First-principles data

With HSE, we obtain for Cd on Ga's site next to Zn on Ga's site in wurtzite GaN (P63mc) (net spin 1 μB at charge -1 and 0 μB at charge -2, in a metastable form at charge -2) (remark: the pair isn't bound at some charges; such barriers missed their lab check, and real ones can be far lower) a height of the crossing point above the initial-state minimum in the configuration coordinate diagram, electron capture at q = -1 of 0.98 eV, an E_b (Marcus), electron capture, q = -1 of 1.46 eV and a Marcus barrier height for hole trapping at the defect with charge -2 of 0.45 eV.

With r²SCAN, we obtain for a N-for-O substitution next to a Sc-for-Hf substitution (N(O)–Sc(Hf)) in ordered Hf0.5Zr0.5O2 (Pc, no. 7) (polar o-phase, alternating Hf/Zr (001) layers, q = +2, 3-coordinate O site, defect point group C1) an average distance between the defect N atom and 2 neighboring O atoms of 1.464 angstrom and a total spin magnetic moment of 0 Bohr magnetons.